{"formula": "C2H5 on CH2CHCHCH2/Ru(0001) at a precoverage of 2.0 CH2CHCHCH2/nm²", "case": "1.02 nm² cell", "xc": "optB88-vdW//rev-vdW-DF2", "remark": "the same calculation in rev-vdW-DF2 missed its lab check on clean surfaces", "formation energy ΔEf with respect to gaseous CH4 and H2 [eV]": 0.90, "change in adsorption energy relative to the clean surface (positive = weaker binding) [eV]": 0.07}
{"formula": "oxygen interstitial close to the amorphous HfO2/amorphous InGaZnO4 interface", "case": "0.0 Å into the amorphous HfO2 from interface 1, bonded to 2 O at charge +2, bonded to 1 Ga + 1 Hf + 1 Zn at charge -2, Fermi level at the VBM of amorphous InGaZnO4, against O2 molecules", "xc": "HISS", "remark": "one site in one model; includes a wider rearrangement of the stack; the defect moves or rebonds away from this site; not converged with the cell's size; its depth differs with its charge; not checked against measurements", "defect formation energy E_f for q = -2 [eV]": 4.30}
{"formula": "atomic Al adsorbed on Al/Co-terminated CoAl(110) precovered with 6.6 O per nm²", "case": "0.91 nm² cell", "xc": "r2SCAN+rVV10//rev-vdW-DF2", "remark": "the same calculation in rev-vdW-DF2 missed its lab check on clean surfaces; the energy of spin polarization is rev-vdW-DF2's; the slab's lower magnetic state isn't used", "formation energy relative to the Al bulk phase [eV]": -0.80, "change in adsorption energy relative to the clean surface (positive = weaker binding) [eV]": -0.26}
{"formula": "CH3CHOH on EtCp-precovered Rh(111) (1.9 EtCp/nm²)", "case": "1.57 nm² cell", "xc": "rev-vdW-DF2", "remark": "this method missed its lab check on clean surfaces", "formation energy referenced to gas-phase CH4, H2O and H2 [eV]": 1.52}
{"formula": "vacancy on the Si site near the SiO2-on-4H-SiC(1-100) interface", "case": "1.0 Å into the 4H-SiC from interface 1, at a site bonded to 3 C + 1 O, Fermi level at the VBM of 4H-SiC, against Si", "xc": "HISS", "remark": "one site in one model; the defect moves or rebonds away from this site; includes a wider rearrangement of the stack; not converged with the cell's size; not checked against measurements", "defect formation energy E_f for q = +3 [eV]": 2.81}
{"formula": "CHOH* on Al/Cu-terminated η2-CuAl(001), Miller indices in the b < c < a setting", "xc": "RPBE//rev-vdW-DF2", "remark": "the same calculation in rev-vdW-DF2 missed its lab check", "formation energy referenced to gas-phase CH4, H2O and H2 [eV]": 2.06}
{"formula": "interstitial Cl in amorphous InGaZnO4 (cooled at 3 K/ps)", "case": "mean over sites, Fermi level at the conduction band minimum, against ½Cl2", "xc": "r²SCAN", "remark": "a learned potential made the glass; not checked against measurements", "E^f (q = -1) [eV]": -0.81}
{"formula": "Al(N(CH3)2)2 adsorbed on Al/Ru-terminated RuAl(110)", "xc": "RPBE//rev-vdW-DF2", "remark": "the same calculation in rev-vdW-DF2 missed its lab check", "formation energy (reference phases: Al(s), CH4(g), NH3(g), H2(g)) [eV]": 3.55}